{"compound": "Si: silicon with 1 Pd and 2 H added, and 1 Si removed, in charge state −1, structure cfa197", "method": "PBEsol", "energy from the start [eV]": -0.65}